Na3UO4 in P2/c / r²SCAN+U / magnetic moment 0.0 μB per atom
V₂Pt₉In in P4/mmm, No. 123 / r2SCAN meta-GGA / magnetic moment 0.0 μB per atom
Tl₉AmSe₆ in I4/m, No. 87 / r²SCAN+rVV10 / magnetic moment 0.0 μB per atom
BaNi₃ in R-3m, No. 166 / r2SCAN meta-GGA / magnetic moment 0.1 μB per atom
Ca₃Y₅ in P4/mmm, No. 123 / r2SCAN meta-GGA / magnetic moment 0.0 μB per atom
ZrMnGa₅ in P4/mmm, No. 123 / r2SCAN meta-GGA / magnetic moment 0.0 μB per atom
Ba₃Fe₂InO₉ in P-3m1, No. 164 / r²SCAN+U / magnetic moment 0.5 μB per atom
MnIrPtGa in I-4m2, No. 119 / r2SCAN meta-GGA / magnetic moment 0.0 μB per atom